At the DFT-r2SCAN level, LiInOTe in Pmm2 (+0.8% biaxial strain in the (001) plane) shows a density of states within about 0.2 eV of the Fermi level of 0.192 states/eV per atom and a mean Fermi velocity of 4.347 10⁵ m/s.
According to DFT (LDA), ZrTiN in Cmmm has a density of states within about 0.2 eV of the Fermi level of 0.559 states/eV per atom.
At the revPBE level, Ag in Fm-3m shows a density of states within about 0.2 eV of the Fermi level of 0.261 states/eV per atom and a mean Fermi velocity of 14.28 10⁵ m/s.
According to DFT-PBE, Nb2CN in Imm2 (+0.5% biaxial strain in the (001) plane) has a density of states within about 0.2 eV of the Fermi level of 0.529 states/eV per atom, a mean Fermi velocity of 3.329 10⁵ m/s, an energy relative to the unstrained cell of 1.095 meV/atom and a mean in-plane stress, positive in tension of 3.245 GPa.